USbBi [P4/nmm, no. 129] (+3.6% biaxial strain in (001), no Poisson relaxation) was studied in DFT-HSE06, where its near-Fermi-level density of states (DOS, window half-width ≈ 0.4 eV) equals 0.396 states/eV per atom and its largest on-site spin moment equals 2.138 μB.

MoW2Ge [Ama2, no. 40] (cell parameters taken from MoCr2Ge) was studied in DFT-r2SCAN, where its mean distance to the closest neighbouring atom equals 2.411 Å and its mean bond length between the W site and its 14 nearest neighbours equals 2.728 Å.

Within OFR2, TaAu5 [P4/mmm] is found to have a volume per atom of 17 Å3/atom.

Within DFT-HSE06, Ca3YNP2 [Immm, no. 71] is found to have a calculated lowest direct bandgap of 1.656 eV.